## orthorhombic PdNb₃Ti₄ (space group Pmmm, no. 47), V_Pd⁰, 32-atom cell, from the pure elements
HSE results
remark: doubtful: it includes the strain energy of another functional's geometry
defect formation enthalpy ΔH_f: 3.35 eV

## rhombohedral Sn₄ZnRh₂ (space group R-3m, no. 166), (10-11) surface, 7.4 Å film
HSE12s results
work function: 4.45 eV

## orthorhombic GaAu (space group Pnma, no. 62), Si_Ga, 6.25% Si
r²SCAN results
lattice parameter a: 6.114 Å
unit-cell parameter b: 3.668 Å
c: 6.323 Å
⟨d⟩ from the doped site to its 8 NNs: 2.713 Å
change in cell volume per atom: -0.088 %

## orthorhombic AuPt₃ (space group Cmmm, no. 65), Ga_Au, 1 in 8
r²SCAN results
lattice parameter a: 5.606 Å
unit-cell parameter b: 8.006 Å
c: 2.801 Å
⟨d⟩ from the doped site to its 12 NNs: 2.769 Å
change in cell volume per atom: -0.663 %

## rhombohedral AlGaS₃ (space group R32, no. 155), Sb_S (site 1 of 2), 1 in 24
HSE06+SOC results
calculated widest gap in the density of states around E_F: 0.870 eV
calculated energy gap between occupied and unoccupied states: 0.870 eV
total spin magnetic moment of the cell: 0.961 μ_B
largest local magnetic moment (spin contribution): 0.368 μ_B
largest magnitude of the atomic orbital moment μ_L: 0.006 μ_B

## cubic Ta₄SiSe₈ (space group F-43m, no. 216), Sb_Si, 1 in 4
SevenNet-0 (machine-learned potential) results
substitution energy E_sub: 0.62 eV

## Hg2CuTi-type CoMn₂Ge, Zn_Mn (next to 4 Ge and 4 Mn), 1 in 16
r²SCAN results
remark: doubtful: the run may have ended in a false, metastable or unconverged electronic or spin state
substitution energy E_sub: -0.06 eV

## Ti4Nb3WCu4 (space group I4mm)
GGA-PBEsol results
average DOS within approximately ±0.4 eV of the Fermi level: 0.808 states/eV per atom
modulus of rigidity (Hill average): 59.80 GPa
Young's modulus (Voigt–Reuss–Hill average): 159.8 GPa
enthalpy of mixing ΔH_mix from the P4/nmm end members TiWCu and TiNbCu: 0.898 meV/atom
ν_VRH: 0.336
longitudinal sound velocity v_l (polycrystalline): 5.355 km s⁻¹

## Hf3ZrC4 (space group Pm-3m), neutral C vacancy (next to 4 Hf and 2 Zr), 32-atom cell
r²SCAN results
average outward relaxation of the first-neighbor shell around the defect: 0.080 Å
largest displacement of a host atom: 0.088 Å

## triclinic Zr₄Hf₃CN₆ (space group P1, no. 1), V_Hf⁰ (site 1 of 3), 28-atom cell
HSE results
average DOS within approximately ±0.4 eV of the Fermi level: 0.207 states/eV per atom

## Ta5Pt (space group C2/m), (100) surface, 19.3 Å film
HISS results
average DOS within approximately ±0.2 eV of the Fermi level: 0.521 states/eV per atom

## rhombohedral MoV₂HfO₆ (space group R3, no. 146)
r2SCAN-L results
largest local magnetic moment (spin contribution): 1.890 μ_B